First-principles data

| compound | symmetry | system | functional | remark | result | expt. |
|---|---|---|---|---|---|---|
| Ga4SbAs3 | P-43m | - | DFT-r2SCAN | - | density 5.358 g/cm3; avg. NN distance rNN 2.493 Å; unit-cell parameter a 5.787 Å; average distance from the Sb site to its 4 nearest neighbors 2.590 Å | - |
| tetragonal CoPdNi2N | P4/mmm | - | PBEsol+DMFT | not the ground state | largest screened d-shell local moment in the paramagnetic phase 1.183 Bohr magnetons; largest unscreened (instantaneous) d-shell local moment 1.703 Bohr magnetons; quasiparticle mass enhancement 1/Z 2.969 | - |
| tetragonal LiAgB2S4 | I-4 | - | DFT-r2SCAN | - | directionally averaged hole effective mass (harmonic mean) 1.085 m_e; ω_max(Γ) of the simulation cell 664.3 1/cm; enthalpy of mixing ΔH_mix from the I-42d end members LiBS2 and AgBS2 2.547 meV per atom | - |
| tetragonal SrNiSn3 | I4mm | - | DFT-PBEsol | - | ΔEf -0.50 eV/atom | - |
| cubic Hf4O | Pm-3m | - | TM | - | ΔEf -1.12 eV/atom | - |
| cubic TiCu3S4 | P-43m | - | DFT-PBEsol | - | longitudinal wave velocity of the polycrystalline aggregate 4.017 km s⁻¹; speed of sound (shear waves, polycrystal) 2.184 km s⁻¹; Debye temperature from elastic wave velocities 270.3 K | - |
| tetragonal InAl2N3 | I-4m2 | -1.5% [110] uniaxial strain | DFT-r2SCAN | - | E_strained − E_unstrained 1.361 meV per atom; uniaxial stress (tension positive) -2.300 GPa | - |
| yttrium hypocarbide electride | R-3m | under +1.5% shear between [11-20] and [1-100] | HISS | - | calculated band gap 0.00 eV | unstrained Y2C (R-3m): band gap 0 eV (metallic, no gap) |